Simulation summary

Formula  Symmetry  System  Theory  Result
MgC2  -  (110) film, about 14 Å thick, with Si for the outermost C  HSE06  calculated Eg (direct) 2.995 eV
AgCuAl₃(110) surface  I4mm  slab thickness = 7.9 Å  HSE06  vacuum work function 4.38 eV
CdAs2  I4122  W substituting for Cd, 1 in 8  MACE-MPA-0 (machine-learned potential)  substitution energy E_sub 2.71 eV
TiV₂C(010) surface  Cmcm  slab thickness = 4.3 Å  PBEsol  density of states N(E) averaged over approximately EF ± 0.2 eV 1.197 states/eV per atom